* Ca:Hf₀.₅Zr₀.₅O₂ in the antipolar Pbca phase, 6.25 cation% Ca, with compensating V_O on 3.12% of O sites, polar-phase (111) in-plane lattice, ε_∥ = +2%, this phase in its lowest-energy epitaxial orientation, single quasirandom Hf₁₅Zr₁₅Ca₂O₆₂ supercell: r2SCAN+rVV10 mean Bader charge of Ca 1.60 e, mean Bader charge of Hf 2.72 e, mean Bader charge of Zr 2.68 e, mean Bader charge of O -1.36 e
* antipolar orthorhombic (Pbca) HfO2 with Ca on 3.12% of the cation sites and W on 3.12% of the cation sites, stress-free, one quasi-random Hf30CaWO64 cell: r2SCAN+rVV10 mean Bader charge of Ca 1.58 e, mean Bader charge of Hf 2.73 e, mean Bader charge of W 3.14 e, mean Bader charge of O -1.35 e